Simulation summary

HSE06 ΔSCF on r2SCAN+rVV10 geometries run on fluorinated (001)-oriented m-HfO2 slab with 7.6 bridge-bonded F atoms per nm², F atom (in ClF2; bonded to Cl; F-Cl 1.65 Å) of reacted ClF3 (split into ClF2 (on O) and F (on Hf)), surface coverage 0.95 nm⁻² (remark: not checked against measurements; one of several forms of this termination; the surface is metastable, as it has a lower form; other products may be lower; less sure, as electrons probably drifted into a level that the hole pulls down) finished: core-level F 1s binding-energy shift (relative to F bonded to Cl in gaseous ClF3, a mean over 3 such atoms) = -0.35 eV